Q: What does PBE0-D3(BJ)//ωB97X-D3(BJ) give for the gas-phase electron-impact dissociative ionization AlF₃(C₂H₄) + e⁻ → C₂H₄⁺ + AlF₃ + 2e⁻ (remark: not checked against measurements)?
A: The thermochemical threshold energy at 0 K is 10.94 eV.

Task: estimate the ωB97M-V//ωB97X-D3(BJ) result for the gas-phase dissociative electron attachment e⁻ + AlMe2(NH2) → AlMe(NH2)⁻ + CH3 (remark: not checked against measurements).
Answer: thermochemical threshold energy at 0 K 2.70 eV

Q: What does r²SCAN-D4//ωB97X-D3(BJ) give for the gas-phase dissociative electron attachment e⁻ + CuCp(OH) → Cu(OH) + Cp⁻ (remark: not checked against measurements; the double hybrid and the other functionals disagree)?
A: The thermochemical threshold energy at 0 K is 0.80 eV.

Task: estimate the CCSD(T)//ωB97X-D3(BJ) result for ion-pair production in the gas phase (e + AlFBr₂ → AlFBr⁺ + Br⁻ + e) (remark: not checked against measurements).
Answer: thermochemical threshold energy at 0 K 8.99 eV

Task: estimate the B2GP-PLYP-D3(BJ)//ωB97X-D3(BJ) result for the F-loss channel forming RuF₄⁻ in DEA to gaseous RuF₅ (remark: not checked against measurements).
Answer: thermochemical threshold energy at 0 K -1.84 eV

Task: estimate the CCSD(T)//ωB97X-D3(BJ) result for ion-pair production in the gas phase (e + AsH₂Br → AsH₂⁺ + Br⁻ + e) (remark: not checked against measurements).
Answer: thermochemical threshold energy at 0 K 8.62 eV

Q: What does B2GP-PLYP-D3(BJ)//ωB97X-D3(BJ) give for the gas-phase dissociative electron attachment e⁻ + iPrNH2 → (CH3)2CNH2⁻ + H (parent molecule: isopropylamine) (remark: not checked against measurements)?
A: The thermochemical threshold energy at 0 K is 4.03 eV.

Task: estimate the r²SCAN-D4//ωB97X-D3(BJ) result for the gas-phase dissociative ionization e⁻ + SiMe3(NHMe) → SiMe3 + NHMe⁺ (rearranged) + 2 e⁻ (remark: not checked against measurements).
Answer: thermochemical threshold energy at 0 K 10.19 eV

Q: What does B2GP-PLYP-D3(BJ)//ωB97X-D3(BJ) give for the F-loss channel forming OsO₃⁻ in DEA to gaseous OsO₃F (remark: not checked against measurements)?
A: The thermochemical threshold energy at 0 K is 0.28 eV.

Q: What does r²SCAN-D4//ωB97X-D3(BJ) give for the gas-phase dissociative ionization e⁻ + PtCl2(CO)2 → PtCl(CO)2 + Cl⁺ + 2 e⁻ (remark: not checked against measurements)?
A: The thermochemical threshold energy at 0 K is 16.40 eV.

Q: What does CCSD(T)//ωB97X-D3(BJ) give for the gas-phase dissociative ionization e⁻ + GeH3(NMe2) → GeH3 + NMe2⁺ + 2 e⁻ (remark: not checked against measurements; a ground state's spin is unsure; the ion is taken intact, though it has a lower isomer)?
A: The thermochemical threshold energy at 0 K is 12.03 eV.

Q: What does B2GP-PLYP-D3(BJ)//ωB97X-D3(BJ) give for ion-pair production in the gas phase (e + SiHFI₂ → SiFI₂⁺ + H⁻ + e) (remark: not checked against measurements)?
A: The thermochemical threshold energy at 0 K is 10.62 eV.

Task: estimate the CCSD(T)//ωB97X-D3(BJ) result for the gas-phase dissociative electron attachment e⁻ + Sb(CF3)Cl2 → SbCl2⁻ + CF3 (remark: not checked against measurements; a ground state's spin is unsure).
Answer: thermochemical threshold energy at 0 K 0.40 eV

Task: estimate the PBE0-D3(BJ)//ωB97X-D3(BJ) result for the gas-phase dissociative ionization e⁻ + SeOF → SeF⁺ + O + 2 e⁻ (remark: not checked against measurements).
Answer: thermochemical threshold energy at 0 K 14.12 eV

Task: estimate the ωB97M-V//ωB97X-D3(BJ) result for dissociative electron attachment to gas-phase InHCl yielding Cl⁻ and InH (remark: not checked against measurements).
Answer: thermochemical threshold energy at 0 K -0.87 eV

Q: What does B2GP-PLYP-D3(BJ)//ωB97X-D3(BJ) give for the gas-phase electron-impact dissociative ionization HfO(OH)₂ + e⁻ → OH⁺ + HfO(OH) + 2e⁻ (remark: not checked against measurements)?
A: The thermochemical threshold energy at 0 K is 18.06 eV.